DFT results

[r²SCAN+D3(BJ)] NbTeSeI2 [No. 12]: ΔHf = -0.72 eV atom⁻¹
[BEEF-vdW] VMoC [P3m1] (remark: doubtful: it includes the strain energy of another functional's geometry): ΔHf = -0.33 eV atom⁻¹
[AM05] Ca3Bi3As2PSe2S [No. 1] (remark: doubtful: it includes the strain energy of another functional's geometry): ΔHf = -0.93 eV atom⁻¹
[DFT-HSE06] LaInZnTe3 (lanthanum indium zinc telluride) [No. 11]: ΔHf = -0.98 eV atom⁻¹